Computed values

a free-standing (010) film of 8 cation layers cut from polar orthorhombic (Pca21) HfO2, polar axis c, with 2 H2O taken up on each face per 26 Å² cell / r2SCAN+rVV10 (remark: not checked against measurements; sensitive to the arrangement of H; the k-mesh can miss a band edge) / average ionization potential of the two surfaces: 7.28 eV / electron affinity averaged over both surfaces: 2.24 eV / computed VBM–CBM gap (counting any surface states): 5.04 eV
Pca2_1 ZrO2 (100) slab in vacuum (6 cation layers), polarization along c, HCl adsorbed on both sides, 2 per side per 26 Å² surface cell / r2SCAN+rVV10 (remark: the same calculation in HSE06 missed its lab check; sensitive to the arrangement of H; the k-mesh can miss a band edge) / average bulk-referenced IP of the two surfaces: 8.83 eV
Pca2_1 Hf0.5Zr0.5O2 (100) slab in vacuum (6 cation layers), polarization along c, alternating Hf/Zr cation planes, biaxially strained by +1.5%, bare surfaces / r2SCAN+rVV10 (remark: the same calculation in HSE06 missed its lab check; it may have no barrier to the lower form; only metastable; the k-mesh can miss a band edge) / bulk-referenced ionization potential of the positively polarized surface: 7.70 eV / ionization energy from the bulk VBM at the negative polar surface: 7.87 eV